{"formula": "alpha-quartz SiO2", "sg": "P3_221", "xc": "PBE", "total energy with respect to the C2221 structure [meV atom⁻¹]": 7.21}
{"formula": "MnSrO3", "sg": "Pm-3m", "xc": "LAK", "remark": "not the ground state; doubtful: it includes the strain energy of another functional's geometry", "total energy with respect to the C2221 structure [meV atom⁻¹]": 43.32}
{"formula": "SnO2", "sg": "P3221", "xc": "SevenNet-0 (machine-learned potential)", "total energy with respect to the C2221 structure [meV atom⁻¹]": -54.23}
{"formula": "tetragonal BaTiO3", "sg": "P4mm", "xc": "LAK", "remark": "doubtful: it includes the strain energy of another functional's geometry", "total energy with respect to the C2221 structure [meV atom⁻¹]": 3.23}
{"formula": "H2O", "sg": "P42nm", "xc": "PBE+D3(BJ)", "total energy with respect to the C2221 structure [meV atom⁻¹]": 11.00}